Computed values

We ran r2SCAN meta-GGA on the neutral silver self-interstitial (Ag_i) in Ba5Ag2Sn [Fmmm, #69] (32-atom cell) and found that its DOS within ~0.4 eV of E_F is 0.852 states/eV per atom.
We ran vdW-DF2 on ScFe2CP [Cmcm, #63] and found that its DOS within ~0.4 eV of E_F is 0.605 states/eV per atom.
We ran DFT (PBEsol) on a neutral Al vacancy (site 3 of 3) in Nb2MoAl3N6 [P3m1] (48-atom cell) and found that its DOS within ~0.4 eV of E_F is 0.465 states/eV per atom.
When a neutral titanium antisite on the aluminum site (Ti_Al) in Ti2PtAl3 [P63/mmc, #194] (36-atom cell) is calculated with BEEF-vdW, the DOS within ~0.4 eV of E_F is 0.913 states/eV per atom, the spin polarization P close to the Fermi level is -6.47 % and the maximum local spin moment is 0.446 μ_B.
When L12 Ni3Ge [Pm-3m] is calculated with WC, the DOS within ~0.4 eV of E_F is 0.680 states/eV per atom.
We ran optB88-vdW on Cs2MoBr6 [Fm-3m] and found that its DOS within ~0.4 eV of E_F is 0.430 states/eV per atom, its spin polarization P close to the Fermi level is 99.59 % and its maximum local spin moment is 1.760 μ_B.
When PtNi2CuAl4 [Pmmm, #47] is calculated with HSE12s, the DOS within ~0.4 eV of E_F is 0.241 states/eV per atom.
We ran HSE06+D3(BJ) on the neutral sulfur self-interstitial (S_i) in VSnS3Te [P3m1, #156] (24-atom cell) and found that its DOS within ~0.4 eV of E_F is 0.109 states/eV per atom, its spin polarization P close to the Fermi level is -18.77 %, its total magnetization of the cell is 7.917 μ_B and its maximum local spin moment is 2.006 μ_B.
When an indium atom occupying a gallium lattice site (In_Ga) (site 1 of 3) in Mg2CuGa8 [Cmmm, #65] (1 in 24) is calculated with r2SCAN meta-GGA, the DOS within ~0.4 eV of E_F is 0.345 states/eV per atom.
We ran r2SCAN meta-GGA on a nickel atom occupying an iron lattice site (Ni_Fe) (next to 3 Fe and 5 Si) in Fe11Si5 [Pm-3m, #221] (1 in 22) and found that its DOS within ~0.4 eV of E_F is 0.619 states/eV per atom, its spin polarization P close to the Fermi level is 3.72 %, its total magnetization of the cell is 29.58 μ_B and its maximum local spin moment is 2.819 μ_B.
When a phosphorus atom occupying a selenium lattice site (P_Se) (site 2 of 5) in Hf5S3Se5Te2 [P3m1, #156] (1 in 15) is calculated with optB88-vdW, the DOS within ~0.4 eV of E_F is 0.171 states/eV per atom.
When a silicon atom occupying a gallium lattice site (Si_Ga) in AuGa [Pnma, #62] (25% Si) is calculated with r2SCAN meta-GGA, the DOS within ~0.4 eV of E_F is 0.270 states/eV per atom.
When a neutral Se-on-Te antisite (site 1 of 2) in Sc6Si2Te3Se [P-1] (36-atom cell) is calculated with OFR2, the DOS within ~0.4 eV of E_F is 0.382 states/eV per atom.
We ran DFT (PBEsol) on a molybdenum atom occupying a titanium lattice site (Mo_Ti) in Ti2CrZn [P4/mmm, #123] (1 in 16) and found that its DOS within ~0.4 eV of E_F is 0.967 states/eV per atom.
When a tungsten atom occupying a titanium lattice site (W_Ti) (site 4 of 5) in Ti5VC2N4 [Cm, #8] (1 in 15) is calculated with mBEEF, the DOS within ~0.4 eV of E_F is 0.393 states/eV per atom.
When Si substituting for N (next to 3 Ga and 1 In) in InGa3N3As [Cm] (1 in 12) is calculated with DFT (PBEsol), the DOS within ~0.4 eV of E_F is 0.090 states/eV per atom.
When a neutral P-on-Pt antisite (next to 3 Sb) in La2Pt2SbP [P3m1] (24-atom cell) is calculated with r2SCAN meta-GGA, the DOS within ~0.4 eV of E_F is 0.437 states/eV per atom.
When orthorhombic SmVO3 is calculated with MVS, the DOS within ~0.4 eV of E_F is 0.702 states/eV per atom, the spin polarization P close to the Fermi level is 98.00 % and the maximum local spin moment is 5.244 μ_B.
We ran DFT (PBEsol) on TaNbGe [Pnma, #62] and found that its DOS within ~0.4 eV of E_F is 0.400 states/eV per atom, its Hill-averaged shear modulus G_H is 103.4 GPa, its Young's modulus (Voigt–Reuss–Hill average) is 264.8 GPa, its VRH Poisson's ratio is 0.280, its isotropic aggregate V_P is 5.433 km/s and its transverse sound velocity v_t of the polycrystalline aggregate is 3.001 km/s.
We ran r2SCAN meta-GGA on AgCu2GaS4 [I-42m] and found that its DOS within ~0.4 eV of E_F is 0.608 states/eV per atom.
When Hf4Ti2CN5 [P3m1, #156] is calculated with SOGGA, the DOS within ~0.4 eV of E_F is 0.295 states/eV per atom.
When Au4Ag2Li3 [C2/m] is calculated with HSE06 hybrid DFT, the DOS within ~0.4 eV of E_F is 0.219 states/eV per atom.
We ran OFR2 on an iridium atom occupying a ruthenium lattice site (Ir_Ru) in TaRuP [Pnma, #62] (1 in 8) and found that its DOS within ~0.4 eV of E_F is 0.368 states/eV per atom.
We ran r2SCAN meta-GGA on Cr2MoAu12 [I4/m, #87] and found that its DOS within ~0.4 eV of E_F is 0.514 states/eV per atom, its spin polarization P close to the Fermi level is 43.89 %, its maximum local spin moment is 3.879 μ_B and its enthalpy of mixing ΔH_mix from the I4/m end members CrAu4 and MoAu4 is -27.94 meV per atom.